DFT results

the gas-phase dissociative electron attachment e⁻ + Ru(CO)(PF3) → Ru(CO) + PF3⁻
functional: CCSD(T)//ωB97X-D3(BJ)
remark: not checked against measurements; some of this molecule's thresholds have a large triples correction; a ground state's spin is unsure
E$_{th}$ (thermochemical, 0 K): 2.34 eV

isolated slab with 6 metal-atom layers built from bulk P21/c ZrO$_2$ in the (010) orientation, 2 HCl(ads) per side per cell, cell area 27 Å²
functional: HSE06 on r2SCAN+rVV10 geometries
remark: not checked against measurements; sensitive to the arrangement of H; the k-mesh can miss a band edge
EA (bulk band edge, mean of both faces): 4.04 eV

hafnium disilicide (HfSi$_2$) (Cmcm, No. 63), chlorine displaced off-center from the hafnium lattice site
functional: PBEsol + defect scattering theory
remark: not checked against measurements
direction-averaged residual resistivity per atomic percent in the dilute limit: 77.4 μΩ cm per at.%

amorphous In-Ga-Zn oxide (In:Ga:Zn = 1:3:2), O atom (neighbours Ga at 1.86 Å (which has 3 O), Ga at 1.88 Å (4 O), In at 2.23 Å (5 O); 3.09 Å from the defect) at an O vacancy (charge +1; the missing O was bonded to 1 In, 1 Ga and 1 Zn; nearest metals Ga at 1.7 Å, Zn at 2.0 Å, In at 2.5 Å, Ga at 3.1 Å and In at 3.4 Å)
functional: r²SCAN
remark: not checked against measurements; a learned potential made the glass; this form is never the stable one in HSE06
¹⁷O isotropic hfcc: -50.3 MHz
¹⁷O HFC tensor principal value of least magnitude: -35.4 MHz
principal value of A(¹⁷O) with the second-largest magnitude: -35.7 MHz
largest-magnitude principal component of the oxygen-17 hyperfine interaction: -79.8 MHz

reaction Rh(CH2CHCH2)3(g) + 9/2 N2H4(g) → Rh(s) + 6 HCN(g) + 15/2 H2(g) + 3/2 N2(g) + 3 CH4(g)
functional: ωB97M-V with measured sublimation enthalpies
remark: this method missed its lab check
reaction enthalpy ΔH at T = 298 K: -0.54 eV

a vacancy of Se beside a vacancy of Se across the layer in free-standing monolayer GeSe (puckered)
functional: HSE06
remark: the same atoms are lower as another defect; not checked against measurements
energy of formation when neutral, from solid selenium: 3.44 eV
E$_f$ (q = 0, Ge-rich): 2.72 eV
E$_f$ (q = 0, Se-rich): 3.44 eV

gas-phase reaction MoOCl4 + Si(OSiH3)3 → MoOCl3 + SiCl(OSiH3)3, second reactant: a molecular model of an E′ centre, which is a threefold Si with an unpaired electron; surface modeled: silica
functional: ωB97M-V//ωB97X-D3(BJ)
remark: not checked against measurements
heat of reaction ΔH at 298 K: -330.4 kJ/mol
ΔG$_r$ at 1 bar and 100 °C: -337.5 kJ/mol
ΔG$_r$ at 1 bar and 200 °C: -339.2 kJ/mol
ΔG$_r$ at 1 bar and 300 °C: -340.8 kJ/mol
ΔG$_r$ at 1 bar and 400 °C: -342.3 kJ/mol

monoclinic hafnia, Re$_\text{Hf}$, net magnetization 2 μB (q = -1), 3 μB (q = -2)
functional: r²SCAN
remark: a lower electronic state was found; one charge is never the lowest (negative U); the spin is unsure; the host also self-traps holes; such energies were too low in their lab check
vertical PL energy, valence band hole captured by the defect at q = -2: 2.19 eV

Σ11 (113)[1-10] symmetric tilt grain boundary in fcc Ir, pulled along its normal at 0 K with the lateral lattice held, 22-site bicrystal 2.7 Å across at its narrowest with boundaries 13 Å apart, 450 eV cutoff, strain counted from the clean bicrystal's length
functional: r²SCAN
distance between the Ir-Ir neighbours that the load stretches most (at 0% strain): 2.59 Å
largest inscribed sphere radius at 0% strain, with atoms treated as points: 2.0 Å

Si dangling bond (backed by three O) with added F near the interface of SiO2 on Si(001), depth in a-SiO$_2$ = 3.1 Å, relative to interface 1
functional: HSE06
remark: one site in one model
net spin moment, q = 0: 0.00 μ_B
length of the shortest bond formed by the F atom, with Si, charge state 0: 1.579 Å
Q(F) from IAO analysis, charge state 0: -0.54 e

H-passivated Al$_{0.25}$Ga$_{0.75}$N(0001), reaction H* + H* → H2(g) (recombinative desorption) at two neighbouring top atoms (Ga-H and Ga-H), 75% H coverage of the top-layer atoms, lateral cell area 1.04 nm²
functional: rev-vdW-DF2//r2SCAN+rVV10
remark: r2SCAN+rVV10 missed its lab check on barriers; one random arrangement of the alloy
E$_{act}$: 2.38 eV
reverse barrier from the adsorbed products: 0.33 eV

gas-phase reaction Se(NEtMe)2 → SeH(NEtMe) + MeN=CHMe
functional: r2SCAN-D4//PBE0-D3(BJ)
remark: not checked against measurements
ΔH‡_298K for a single step: 145.8 kJ/mol

reaction Ti(C6H6)2(g) + 3 Al(C2H5)3(g) → Al3Ti(s) + 2 C6H6(g) + 9 C2H4(g) + 9/2 H2(g)
functional: ωB97M-V with measured sublimation enthalpies and rev-vdW-DF2's formation energy of the solid
remark: this method missed its lab check
reaction enthalpy ΔH at T = 298 K: 5.22 eV

wurtzite gallium nitride, As$_\text{Ga}$, charge +2, atom: Ga with 4 N at 1.92 to 2.04 Å, 3.2 Å from the defect
functional: r2SCAN ΔSCF
remark: such values missed their lab check, which had only other elements
ΔBE(Ga 2p) vs. defect-free bulk: 0.96 eV
initial-state term of ΔE$_B$(Ga 2p) (defective minus perfect crystal): 0.96 eV
screening contribution to the Ga 2p binding-energy shift with respect to the pristine crystal: 0.00 eV

carbon (C) (Fd$\bar{3}$m, No. 227), C$_\text{i}$–H$_\text{i}$ center, lowest-energy structure taken separately for each charge
functional: DD-r2SCAN
defect relaxation volume in charge state -1 at E$_F$ = E$_{VBM}$: 13.0 Å^3
relaxation volume ΔV$_{rel}$ of the -1 charge state, Fermi energy at the conduction band edge: 12.1 Å^3
lowest (most negative or least positive) strain derivative of the formation energy among defect orientations, (001) biaxial tension, charge state -1, Fermi level at the valence band maximum: -889 meV/%
(dE_f/dε_∥)_max over orientations, (001) biaxial strain, tension positive, q = -1, E$_F$ = E$_{VBM}$: -256 meV/%
dE_f/dε for uniaxial stress ∥ [110] (ε > 0 in tension, q = -1, E$_F$ = E$_{VBM}$, min. over orientations): -462 meV/%
strain coefficient of the formation energy (tension positive) for uniaxial loading along [110] with free lateral relaxation, most positive over orientations, charge -1, Fermi level at E$_V$: -113 meV/%

Pd on Se's site in free-standing monolayer 2H-MoSe2
functional: HSE06
remark: a hybrid suits the metal reservoir poorly; not checked against measurements
formation energy when neutral (from fcc Pd and solid Se): 2.29 eV

MgCp2 adsorbed on hydroxylated bixbyite Y2O3(111), with 3.1 bridging OH per nm², adsorbed as the whole molecule, 0.52 per square nanometre
functional: HSE06-D3//r2SCAN+rVV10
remark: not checked against measurements; partly dissociated, with a bond stretched by over 18%
E$_{ads}$ (negative for stable adsorption): -2.10 eV

zinc-blende SiGe (F-43m), interstitial H, an ordered alloy, charge 0, spin 1/2, about C3v symmetry, nucleus: Ge with 4 Si at 2.41 to 2.75 Å, with the most spin
functional: DD-PBE0 on HSE06 geometries
remark: this charge is never the stable one; probably depends on the cell's size; sensitive to the k-mesh; the isotropic part lacks core polarization
a$_{iso}$(⁷³Ge): -37.5 MHz
uniaxial part (A∥ − A$_{iso}$)/2 of the Ge-73 hyperfine tensor: -6.91 MHz

wurtzite AlN with Sc on 16.7% of the cation sites, with the dopants confined to every second basal plane, stress-free, Al40Sc8N48 cell
functional: r2SCAN+rVV10
volume per cation: 21.92 Å^3
axial ratio c/a: 1.578
average internal parameter u: 0.3858

Co at the coincidence-site interface joining Mo(001) to TiN(001), 1 solute per 0.79 nm², 8:9 surface unit cell match, twist angle 45°, TiN strain -0.7% and -0.7%
functional: RPBE
remark: the same calculation in r2SCAN missed its lab check; an idealized interface, with no sites tried inside the TiN
Rice-Wang ΔW$_{sep}$ per solute, solute retained on the cleaved Mo surface (< 0 embrittling): 1.19 eV

F on O's site in amorphous InGaZnO4 of low density (5.24 g/cm³), at an O site originally bonded to Ga at 1.84 Å, Ga at 1.84 Å, Zn at 2.04 Å, Fermi level at the conduction band minimum, against ½F2 and ½O2
functional: DD-PBE0
remark: a learned potential made the glass; not checked against measurements; one site in one model; the ion has left its site, so it's more like an interstitial near a neutral vacancy
defect formation energy, q = -1: 0.06 eV

a random wurtzite Ga0.917B0.083N alloy
functional: r²SCAN
lattice parameter a: 3.130 Å
lattice constant c: 5.106 Å
⟨d(B-N)⟩: 1.660 Å
⟨d(Ga-N)⟩: 1.943 Å

isolated neutral Mo–Xe diatomic system, lowest-energy electronic solution found, vs. two non-interacting atoms
functional: scalar-relativistic LDA
remark: not checked against measurements
E$_{int}$ at R = 0.8 Å: 642.3 eV
E$_{int}$ at R = 0.9 Å: 411.2 eV
E$_{int}$ at R = 1 Å: 271.8 eV
E$_{int}$ at R = 1.1 Å: 182.0 eV
E$_{int}$ at R = 1.2 Å: 122.6 eV
E$_{int}$ at R = 1.3 Å: 83.84 eV

H-covered Si(001)-(2×1) with rebonded SB step edges, apart from the reacting sites, reaction Ge2H6(g) → GeH3* + GeH3* (dissociative adsorption) at two neighbouring rebonded atoms at a step's foot (bare Si and bare Si), surface cell area 4.73 nm²
functional: HSE06-D3(BJ)//r2SCAN+rVV10
remark: not checked against measurements; other bonds change too; the product isn't quite the equation's
ΔE$_{rxn}$ from the separated reactants to the product: -1.62 eV

NH$_3$ on the bare rhenium (0001) surface, adsorbed as the whole molecule, 0.95 per square nanometre
functional: RPBE
remark: the same calculation in r2SCAN+rVV10 missed its lab check
E$_{ads}$ (negative for stable adsorption): -0.64 eV

isolated neutral Ti–Rb diatomic system, lowest electronic state located, positive if the negative end points away from Rb
functional: scalar-relativistic r2SCAN
dipole moment at a separation of 0.25 Å: 0.91 D
dipole moment at a separation of 0.3 Å: 1.11 D
dipole moment at a separation of 0.35 Å: 2.30 D
dipole moment at a separation of 0.4 Å: 2.08 D
dipole moment at a separation of 0.45 Å: 2.18 D
dipole moment at a separation of 0.5 Å: 2.31 D

Pca2₁ Hf$_{0.5}$Zr$_{0.5}$O$_2$ with 3.12% Ge on the cation sites, cell and ions relaxed to zero stress, single Zr$_{16}$Hf$_{15}$GeO$_{64}$ SQS cell
functional: r2SCAN+rVV10
remark: not checked against measurements
lattice parameter a: 5.260 Å
lattice constant b: 5.030 Å
lattice constant c: 5.058 Å

dimolybdenum carbide (Mo$_2$C) (Pbcn, No. 60), aluminum diffusion by exchange with a vacancy, replacing molybdenum, paired with a molybdenum vacancy, with a < c < b
functional: r²SCAN
QTAIM (Bader) net atomic charge of Al at the saddle point: 2.04 e
μ(Al) at the transition state: 0.0 μ_B
relaxation volume ΔV$_{rel}$ at the transition state: -3.2 Å^3
minimum Al-C distance at the transition state: 2.08 Å
minimum Al-Mo distance at the transition state: 2.71 Å

dissociative electron capture by gaseous Zr(O)H to give ZrO + H⁻
functional: PBE0-D3(BJ)//ωB97X-D3(BJ)
remark: not checked against measurements; a ground state's spin is unsure
E$_{th}$ (thermochemical, 0 K): 2.18 eV

initially clean β-Si$_3$N$_4$(10$\bar{1}$0) surface after adsorption of 0.8 HCl molecules per nm², surface unit cell of 1.32 nm²
functional: r2SCAN+rVV10
remark: a rebuilt layer, which a real surface needn't reach
mean net atomic charge (Bader) before modification, surface Si that gains 1 added Cl neighbors: 3.12 e
mean net atomic charge (Bader) after modification, surface Si with 1 added Cl neighbours: 3.19 e
mean interatomic distance, prior to modification, along the Si–N back bonds that stay intact, for surface Si binding 1 added Cl: 1.644 Å
mean bond distance from surface Si carrying 1 added Cl to its back-bonded N neighbors, intact bonds, after modification: 1.719 Å

the gas-phase dissociation Mo(NtBu)F2 → MoF2 + NtBu
functional: ωB97M-V//ωB97X-D3(BJ)
remark: not checked against measurements
D_0: 4.78 eV

Si$_{27}$C$_{18}$O$_{45}$H$_{54}$ model of porous organosilicate glass (SiCOH) with two methyls for every three silicon atoms, one N2 molecule, lowest-energy site in one cell, centered 2.7 Å from the nearest atom of the pristine glass, shortest contact N–H 2.78 Å
functional: rev-vdW-DF2 on r2SCAN+rVV10 geometries
remark: not checked against measurements; the glass is a bond-switching model
binding energy of the dissolved species in the host (free gas as zero, negative if bound): -0.20 eV